Computed values

* SnGeTe2, sheet, two layers, parallel, Sn over a deeper Te: rSCAN (remark: doubtful) vacuum work function 4.99 eV
* Ti-Pd-Cu compound Ti4PdCu (#65): MACE-MPA-0 (machine-learned potential) θD from elastic constants 385.9 K
* Sc-Hf-Tl-In compound Sc4Hf2TlIn (#123), (3,3) superlattice: HISS average volume per atom 23.1 Å³/atom
* Ni2AsSe2, two-dimensional crystal, parallel-stacked bilayer, Se on top of Se: LDA calculated band gap 0.00 eV
* NbSeS (#12): HSE06+D3(BJ) E_f -1.07 eV/atom
* Hg2SnGeAs2P2 (C2), 1 + 1 superlattice: MACE-MPA-0 (machine-learned potential) K0 55 GPa
* Mg2YSiGe (#67), (2,2) superlattice: r2SCAN average volume per atom 20.5 Å³/atom
* SrMg2Sn2 (I4/mmm): PET-OMat-S (machine-learned potential) Hill-averaged shear modulus GH 18.60 GPa, VRH Young's modulus 47.74 GPa, elastic stiffness constant C11 66.46 GPa, elastic stiffness constant C12 15.09 GPa, elastic stiffness constant C13 25.14 GPa, elastic stiffness constant C33 67.26 GPa